Simulation summary

ωB97M-V//ωB97X-D3(BJ) gives formation of the OAc⁻ fragment ion from gas-phase RhH(OAc)2⁻ by neutral loss of RhH(OAc) (remark: not checked against measurements) a reaction energy for dissociation at 0 K of 2.53 eV.
LAK on r²SCAN geometries gives a Zn atom (neighbours O at 1.89, 1.93 and 1.99 Å; nearest metal Ga at 2.91 Å; 2.24 Å from the defect) at an O vacancy (charge +1; the missing O was bonded to 2 In, 1 Ga and 1 Zn; nearest metals In at 2.0 Å, Zn at 2.2 Å, Ga at 2.3 Å, In at 2.8 Å and Zn at 3.2 Å) in glassy InGaZnO4 (remark: a learned potential made the glass; it may ionize in a larger cell; this form is never the stable one in HSE06) a site-projected s spin magnetisation (PAW sphere) of 0.012 electrons, an atomic p spin population (PAW sphere) of 0.020 electrons and a d-projected spin population within the atomic PAW sphere of 0.012 electrons.
r²SCAN-D4/SMD//B3LYP-D4 gives Si–Si bond breaking by NH3 attack on Si(SiH3)2(OH)-SiH3 in water (cluster model for Si) (3 further explicit waters, etchant at 1 mol/L, direct path with no adduct) (remark: this method missed its lab check; the change with temperature is unreliable) a log10 of the pseudo-first-order Eyring rate constant per bond in s⁻¹ at 80 °C and 1 mol/L etchant of -7.1.
r²SCAN+rVV10 predicts that AlMe3 adsorbed on hydroxylated rutile SnO2(110), with 4.7 terminal OH and 4.7 bridging OH per nm² (coverage 0.78 per nm², intact) (remark: not checked against measurements; depends on the slab's thickness; at best metastable, as a reacted form is lower in r2SCAN+rVV10) has an adsorption energy with respect to half a free trimethylaluminium dimer of -0.76 eV.
rev-vdW-DF2 predicts that an adlayer of atomic Cl on Pt(111) (1.29 nm² cell) has a Φ at 6.2 adsorbates per nm² of 6.06 eV, an average net Bader charge on each adsorbate at 6.2 nm^-2 of -0.28 e, a Φ at 7.8 adsorbates per nm² of 6.28 eV, an average net Bader charge on each adsorbate at 7.8 nm^-2 of -0.27 e, a Φ at 9.3 adsorbates per nm² of 6.46 eV and an average net Bader charge on each adsorbate at 9.3 nm^-2 of -0.25 e.
transition-state theory on optB88-vdW//r²SCAN+rVV10 gives the reaction SiH3(NSi2H6) → SiH2(NSi2H6)* + H* at a full inhibitor layer of (dimethylamino)trimethylsilane (bound by SiMe3(NMe2) → SiC5H14N* + ½ H2; 2.0 per nm²) on clean W(110) (1.48 nm² cell, gas at 10 Pa) (remark: not checked against measurements; assumes that the H is carried off; the inhibitors move aside, over an unknown barrier; with estimated vibrations) a log10(r_net / s⁻¹) per site at 150 °C, competing reactions neglected of 4.4, a log10(r_net / s⁻¹) per site at 250 °C, competing reactions neglected of 4.3 and a log10(r_net / s⁻¹) per site at 350 °C, competing reactions neglected of 4.3.
HSE06 hybrid DFT gives an Al atom occupying a Si lattice site in quartz (SiO2) (P3221) (charge +1, spin 1, about C2 symmetry, nucleus: O with 1 Si at 1.60 Å and 1 Al at 1.67 Å, 2.79 Å from the atom with the most spin, mean of 2 alike) (remark: HSE06, which gave the structure, may spread the hole too far) a PAW-sphere p spin population of the atom of 0.099 electrons.
PBEsol on r²SCAN geometries predicts that diffusion of interstitial Ru in MoN (Pnma) (axes b < c < a) (remark: not checked against measurements; the perfect host can distort, which makes this less sure) has a diffusion barrier along [010] of 2.90 eV, an in-plane migration barrier, (001) plane of 3.07 eV, a 3D migration barrier of 3.20 eV and a highest saddle-point energy along the Ru diffusion path relative to bulk Ru of 9.82 eV.